According to HSE06, Ti2TaW2Mo4 (C2/m) has a calculated band gap of 0.00 eV.